According to r²SCAN, Be on Cd's site at the coherent twin boundary on (111) in CdTe [F-43m] (a rotation twin, charge 0) has a Bader charge of Be at the site nearest the fault plane of 1.56 e, a nearest-neighbour distance of Be at the site closest to the fault plane of 2.521 Å, a Bader charge of Be far from the fault of 1.56 e, a nearest-neighbor distance of Be far from the fault of 2.514 Å and a relaxation volume far from the fault of -30.5 Å³. According to r²SCAN, Be_Al at the (111) intrinsic stacking fault in aluminum arsenide [F4̄3m, No. 216] (defect charge of -1) has a Bader charge of Be at the site nearest the fault plane of 1.58 e, a nearest-neighbour distance of Be at the site closest to the fault plane of 2.31 Å, a Bader charge of Be far from the fault of 1.58 e and a nearest-neighbor distance of Be far from the fault of 2.308 Å. According to r²SCAN, Be on In's site at the I1 stacking fault on (0001) in InN [P63mc] (charge -1) has a Bader charge of Be at the site nearest the fault plane of 1.74 e, a nearest-neighbour distance of Be at the site closest to the fault plane of 1.87 Å, a Bader charge of Be far from the fault of 1.74 e and a nearest-neighbor distance of Be far from the fault of 1.857 Å. According to r²SCAN, Be on Ta's site at the top of the slip by 1/2[1-11] on (110) in Ta [Im-3m] has a Bader charge of Be at the site nearest the fault plane of 0.07 e, a nearest-neighbour distance of Be at the site closest to the fault plane of 2.645 Å, a Bader charge of Be far from the fault of 0.06 e, a nearest-neighbor distance of Be far from the fault of 2.804 Å and a relaxation volume far from the fault of -6.6 Å³. According to r²SCAN, Be on Zn's site at the intrinsic stacking fault on (111) in ZnTe [F-43m] (charge 0) has a Bader charge of Be at the site nearest the fault plane of 1.56 e, a nearest-neighbour distance of Be at the site closest to the fault plane of 2.498 Å, a Bader charge of Be far from the fault of 1.56 e, a nearest-neighbor distance of Be far from the fault of 2.497 Å and a relaxation volume far from the fault of -12.8 Å³. According to r²SCAN, a beryllium–oxygen divacancy (V_{Be}–V_{O}) in α-beryllium oxide (charge 0, atom: Be with 3 O at 1.54 to 1.56 Å, 2.0 Å from the defect) has a ground-state Bader charge of Be of 1.71 e and a defect-induced change in the Bader charge on beryllium of -0.01 e. According to r²SCAN, Be replacing Zn at the coherent twin interface with (111) twin plane in zinc selenide [F4̄3m, No. 216] (rotation-type twin, total supercell charge 0) has a Bader charge of Be at the site nearest the fault plane of 1.64 e, a nearest-neighbour distance of Be at the site closest to the fault plane of 2.287 Å, a Bader charge of Be far from the fault of 1.64 e, a nearest-neighbor distance of Be far from the fault of 2.285 Å and a relaxation volume far from the fault of -12.2 Å³. According to r²SCAN, Be on Ga's site at the inversion domain boundary of the type IDB* on (10-10) in GaN [P63mc] (charge -1) has a Bader charge of Be at the site nearest the fault plane of 1.73 e, a nearest-neighbour distance of Be at the site closest to the fault plane of 1.81 Å, a Bader charge of Be far from the fault of 1.74 e and a nearest-neighbor distance of Be far from the fault of 1.829 Å. At the r²SCAN level, Be_Rh at the (111) intrinsic stacking fault in rhodium [Fm3̄m, No. 225] shows a Bader charge of Be at the site nearest the fault plane of 1.50 e, a nearest-neighbour distance of Be at the site closest to the fault plane of 2.639 Å, a Bader charge of Be far from the fault of 1.50 e, a nearest-neighbor distance of Be far from the fault of 2.647 Å and a relaxation volume far from the fault of -3.7 Å³. At the r²SCAN level, Be interstitial in a-SiO₂ (charge state q = +2, lowest-energy site per supercell, averaged over supercells) (remark: a learned potential made the glass) shows a QTAIM charge of Be of 1.77 e and a net spin moment of 0 μB. According to r²SCAN, cleavage through a sheet of Be on Al sites in the (111) plane of Al [Fm-3m] (3.63 Be per nm² or 1 per 4 primitive cells of the plane, neutral cell, cut between atomic planes 2.30 Å apart, with Be on the relaxed surface after cleaving) has a q_Bader(Be) of 0.18 e, a minimum Be-Al distance of 2.589 Å and a signed perpendicular distance Δz of Be above the outermost atom of the host of -0.27 Å. At the r²SCAN level, Be on Zn's site at the prismatic stacking fault on (11-20) in ZnO [P63mc] (with a shift of 1/2[1-101], charge 0) shows a Bader charge of Be at the site nearest the fault plane of 1.76 e, a nearest-neighbour distance of Be at the site closest to the fault plane of 1.676 Å, a Bader charge of Be far from the fault of 1.77 e, a nearest-neighbor distance of Be far from the fault of 1.698 Å and a relaxation volume far from the fault of -12.7 Å³. At the GGA-PBEsol level, (0001) cleavage through a layer of substitutional Be on Co sites in cobalt [P6₃/mmc, No. 194] (Be in the uncleaved crystal, Be areal density 4.78 nm⁻², i.e. 1 per 4 primitive 2D cells, uncharged cell, interlayer spacing 1.98 Å at the cut) shows a q_Bader(Be) of 1.29 e, a minimum Be-Co distance of 2.408 Å, an atomic magnetic moment of beryllium of 0.11 μB and a dilation normal to the plane of the sheet of -0.05 Å. According to r2SCAN (VASP), Be solute atom at an Cd lattice site near the I2 SF on (0001) of cadmium selenide [P6₃mc, No. 186] (defect charge of 0) has a Bader charge of Be at the site nearest the fault plane of 1.6 e, a minimum Be–Se separation for the site nearest the fault plane of 2.304 Å, an off-center displacement of Be at the site closest to the fault plane of 0.01 Å, a Bader charge of Be far from the fault of 1.6 e, a d_min(Be–Se) far from the fault of 2.311 Å and a Be off-site displacement (far from the fault plane) of 0.01 Å. According to r²SCAN, Be on Mo's site at the top of the slip by 1/2[1-11] on (110) in Mo [Im-3m] has a Bader charge of Be at the site nearest the fault plane of 0.70 e, a nearest-neighbour distance of Be at the site closest to the fault plane of 2.609 Å, a Bader charge of Be far from the fault of 0.71 e, a nearest-neighbor distance of Be far from the fault of 2.724 Å and a relaxation volume far from the fault of -4.8 Å³.